Calculated properties

PBE predicts that Hf2TiO6 (P-3m1) (remark: doubtful: it includes the strain energy of another functional's geometry) has a formation energy of -3.22 eV per atom.